Computed values

1. Bi2TeSe2 in #12: r²SCAN+D3(BJ) calculated density 7.515 g/cc, mean NN distance 2.926 Å, lattice parameter along the a axis 20.39 Å, lattice constant b 4.223 Å, lattice parameter c 7.295 Å, lattice angle β of the conventional cell 98.11 deg; vs measured: Bi2TeSe2 (tetradymite structure, R-3m): density = 7.94 g/cm³ (from X-ray cell)
2. ordered SrSe0.25Te0.75 in #65, on the lattice of Ba4SeTe3: CAM-B3LYP lowest optical phonon frequency at Γ (imaginary shown as negative) 40.88 1/cm